Task: estimate the rev-vdW-DF2 result for Ti₃MoSe₄Te₄ (P3m1, trigonal).
Answer: formation energy -0.71 eV/atom